SiH2Cl2 on the fluorinated rutile TiO2(110) surface carrying 5.2 terminal and 5.2 bridging F atoms per nm² (0.87 intact molecules per nm²) was studied in r2SCAN+rVV10 (remark: the surface is metastable, as it has a lower form; at best metastable, as a reacted form is lower in r2SCAN+rVV10), where its minimum nonbonded Cl(ads)···Ti(surf) distance equals 4.20 Å, its largest Δr(Si–Cl) upon adsorption equals 0.005 Å and its largest Δr(Si–H) upon adsorption equals -0.001 Å.